DFT results

## one CO molecule on a defect-free, unsupported hexagonal SiO$_{2}$ bilayer membrane, TS geometry for crossing the membrane
r2SCAN+rVV10 results
in-plane dilation Δr of the opening, as the mean displacement of the closest atoms away from the guest: 0.04 angstrom
maximum displacement d$_{max}$ of any atom in the sheet: 0.08 angstrom
strain energy of the sheet: 0.08 eV
total m$_{spin}$: 0.00 μB

## one O2 molecule on free-standing monolayer h-BN with a four-atom hole (one N and its three neighbours) whose 6 rim atoms are replaced by O, at the transition state for passing through
r2SCAN+rVV10 results
in-plane dilation Δr of the opening, as the mean displacement of the closest atoms away from the guest: 0.02 angstrom
maximum displacement d$_{max}$ of any atom in the sheet: 0.13 angstrom
strain energy of the sheet: 0.03 eV
total m$_{spin}$: 2 μB